DFT results

LAK on r²SCAN geometries run on a-InZnO (In:Zn = 2:1), O atom (bonded to 3 In; 2.74 Å from the defect) at interstitial H (charge -1; as H on metal; nearest metals Zn at 1.6 Å, Zn at 1.8 Å, Zn at 2.9 Å, In at 2.9 Å and In at 3.1 Å) (remark: such values missed their lab check; a learned potential made the glass; usually not the lowest form at this charge) finished: quadrupole coupling C_Q of ¹⁷O = -2.59 MHz
rev-vdW-DF2 run on 180°-twisted heterobilayer of PtS2 atop HfS2 sliding from the stacking sequence AbC AcB to AbC BaC, sites lettered from the bottom, anions in capitals, strained to a common lattice (remark: not checked against measurements) finished: peak interlayer shear stress (out of AbC AcB stacking) = 400 MPa
LAK on r²SCAN geometries run on amorphous oxide with a metal composition of In:Ga:Zn = 2:3:1, O atom (bonded to 4 Ga; 2.62 Å from the defect) at an O vacancy holding two H (charge +2; as one H on metal and a hydroxyl; the missing O was bonded to 1 In, 2 Ga and 1 Zn; nearest metals Ga at 1.8 Å, Ga at 2.3 Å, In at 2.4 Å, Zn at 2.8 Å and Ga at 3.4 Å) (remark: such values missed their lab check; a learned potential made the glass; the sign means little, as η is near 1) finished: quadrupole coupling C_Q of ¹⁷O = -3.45 MHz
r2SCAN run on hexagonal GaN, Li_Ga–V_N center, charge -1 (remark: the vacancy's electrons may be shared out unevenly) finished: Bader charge of N (mean over 3 atoms 2.4 Å from the defect's centre) = -1.67 e, Bader charge of Ga (one atom 2.4 Å from the defect's centre) = 1.19 e, Bader charge of Ga (mean over 2 atoms 2.5 Å from the defect's centre) = 1.19 e, Bader charge of Ga (mean over 5 atoms 3.3 Å from the defect's centre) = 1.61 e, Bader charge of N (mean over 5 atoms 3.3 Å from the defect's centre) = -1.60 e, Bader charge of Ga (mean over 3 atoms 3.9 Å from the defect's centre) = 1.60 e
r²SCAN+rVV10 run on initially bare 4H-SiC(11-20), after adsorbing 3.7 F per nm², 1.07 nm² cell finished: mean Bader charge (added F bonded to 1 Si) = -0.88 e, mean F-Si bond length (added F bonded to 1 Si) = 1.594 Å
DD-RSH-CAM run on zinc-blende CdTe, point defect Na_Cd (remark: spin-orbit coupling matters here, and is left out; a lower state may be missing; a charge may not be stable; this method missed its lab check) finished: transition level above valence band (+1/-1) = 0.11 eV, transition level below conduction band (+1/-1) = 1.86 eV
HSE06 on r²SCAN geometries run on a-InZnO (In:Zn = 1:5), O atom (bonded to 1 In and 4 Zn; 3.61 Å from the defect) at an O vacancy (charge 0; the missing O was bonded to 2 In and 2 Zn; nearest metals In at 1.2 Å, Zn at 2.0 Å, In at 2.5 Å, Zn at 2.7 Å and Zn at 3.6 Å) (remark: such values missed their lab check; a learned potential made the glass) finished: quadrupole coupling C_Q of ¹⁷O = 2.77 MHz
PBEsol run on clean Ru(0001), band of the Ru-W stretch of W bonded to four F and three Ru (mixed with the Ru-F stretch of F bonded to Ru and W; one mode per cell) at the reacting site after the step WF5* → WF4* + F* (earlier: WF6 dissociates at its bond to F), 1.0 nm² cell (remark: such values missed their lab check in r2SCAN+rVV10; the product may have lower forms) finished: harmonic wavenumber = 293 cm-1
rev-vdW-DF2 run on amorphous InGaZnO4 with a surface OH density of 6.9 nm⁻², band of the Ga-O stretch of O bonded to Ga, In and Zn (mixed with the Zn-O stretch of O bonded to two Ga and two Zn; one mode per cell) at the reacting site after the step O-H* + ZnEt2 → O-ZnEt* + C2H6, 1.2 nm² cell (remark: not checked against measurements; one small patch, and a learned potential made the glass; the product may have lower forms; less sure, as it couples to atoms that were held) finished: infrared intensity (per cell, field normal to the surface) = 17 km/mol
HSE06-D3//r²SCAN+rVV10 run on ClF3 on the fully Si–Cl terminated Si(111) surface, coverage 0.87 per nm², reacted: split into Cl (on Si), 2 × F (on Si) and SiFCl2 (with Cl2Si from the surface, unbound), 3 Cl-F bonds opened (remark: not checked against measurements; other products may be lower) finished: reactive adsorption energy from the gas (negative if exothermic) = -8.82 eV
r2SCAN run on amorphous oxide with a metal composition of In:Ga:Zn = 3:1:1, O atom (bonded to 4 In; 3.71 Å from the defect) at an O vacancy (charge +2; the missing O was bonded to 2 In and 1 Ga; nearest metals Ga at 2.1 Å, In at 2.2 Å, In at 2.3 Å, In at 3.2 Å and Zn at 3.3 Å) (remark: not checked against measurements; a learned potential made the glass; includes a lasting rearrangement of the glass; without the cell's charged background, about 0.2 eV higher per unit of positive charge; with the core hole its sign may differ) finished: initial-state O 1s binding-energy shift (relative to its element's mean in the defect-free film) = -0.68 eV, initial-state O 1s binding-energy shift (relative to the same atom without the defect) = -0.64 eV
r²SCAN-D4//ωB97X-D3(BJ) run on intermediate of the gas-phase protolysis Co(EtCp)2 + HI → Co(EtCp)I + EtCpH, doublet, whose only reacting bonds are the old Co-C and the new H-C; EtCpH: 1-ethylcyclopentadiene (remark: not checked against measurements) finished: enthalpy at 298 K relative to the separated reactants = 11.5 kJ/mol
RPBE run on C diffusion along the Σ9 (114)[1-10] symmetric tilt grain boundary in bcc Mo (remark: the same calculation in r2SCAN missed its lab check) finished: migration barrier of the interstitial C (along [1-10]) = 1.59 eV, migration barrier of the interstitial C (along [22-1]) = 3.25 eV
HSE06 run on ordered Mg0.25Zn0.75Se in P-43m, cubic, point defect Mo_Zn, an ordered alloy finished: distance from the Mo atom to its nearest neighbour, Se (charge -1) = 2.62 Å, displacement of the Mo atom from the lattice site (charge -1) = 0.03 Å
r²SCAN+rVV10 run on Si0.5Ge0.5(100) with OH bonded to each dimer's Si and H bonded to its Ge, alternating from side to side along the dimer row, gain peak (mostly the symmetric C-H stretch of CH3 bonded to N; the higher in wavenumber of 2 such) in the infrared difference spectrum (after less before, reacting groups only, field normal to the surface, 20 cm-1 line width) of the step O-H* + Hf(NMe2)4 → O-Hf(NMe2)3* + HNMe2, 1.2 nm² cell (remark: not checked against measurements; one random arrangement of the alloy; the product may have lower forms) finished: infrared intensity gained (per cell, as that of one line of the same height) = 28 km/mol
HSE06 run on F on N's site with added H near the interface of SiO2 on the polar faces of GaN, 3.2 Å into the GaN from interface 1, the Ga face, (0001), of GaN against SiO2 (remark: one site in one model; an unsure charge correction; its depth differs with its charge; not checked against measurements) finished: binding energy (positive if bound) relative to interstitial H 4.8 Å into the GaN (Fermi level at the VBM of GaN) = 0.18 eV